compound & system & method & remark & lower limit of log10 of the uptake rate on Cu(111) over that on HfO2 (150 °C) & lower limit of log10 of the uptake rate on Cu(111) over that on HfO2 (250 °C) & upper limit of log10 of the uptake rate on Cu(111) over that on HfO2 (150 °C) & upper limit of log10 of the uptake rate on Cu(111) over that on HfO2 (250 °C) \\
\hline
bare Cu(111) surface relative to amorphous HfO$_{2}$ with 6.7 OH nm⁻² & initial uptake of bis(cyclopentadienyl)dimethylhafnium after the inhibitor (dimethylamino)trimethylsilane (100 Pa; a layer with a one-molecule gap in each cell wherever it stays), precursor at 10 Pa & transition-state theory on rev-vdW-DF2//r2SCAN+rVV10 (no better than guessing on published processes) & this method missed its lab check on sticking probabilities; first steps on ideal surfaces, not a film's selectivity; one patch of a glass that a learned potential made; the limits are for a further step that takes 1 s or no time; this approach missed its lab check on selectivity; uptake on Cu(111) may be too high; uptake on HfO2 is rough & -2.6 & -2.2 & 3.0 & 2.6 \\